Simulation summary

crystal  case  method  remark  result
a-InGaZnO4 at a low density of 4.75 g/cm³  In atom (neighbours O at 2.06, 2.09, 2.11 and 2.12 Å; nearest metal Ga at 3.12 Å; 2.24 Å from the defect) at an O vacancy (charge +1; the missing O was bonded to 3 In; nearest metals In at 2.0 Å, In at 2.2 Å, In at 2.3 Å, Ga at 3.3 Å and Ga at 3.7 Å)  DFT-r2SCAN  a learned potential made the glass; this form is never the stable one in HSE06  net s spin on the atom (in its PAW sphere) 0.015 electrons; net p spin on the atom (in its PAW sphere) 0.011 electrons; net d spin on the atom (in its PAW sphere) 0.005 electrons
isolated neutral Zn–Zn diatomic system  lowest-lying electronic state obtained  scalar-relativistic r2SCAN  -  highest occupied orbital energy (0.25 Å apart) -6.59 eV; highest occupied orbital energy (0.3 Å apart) -5.99 eV; highest occupied orbital energy (0.35 Å apart) -3.53 eV; highest occupied orbital energy (0.4 Å apart) -2.87 eV; highest occupied orbital energy (0.45 Å apart) -2.22 eV; highest occupied orbital energy (0.5 Å apart) -2.36 eV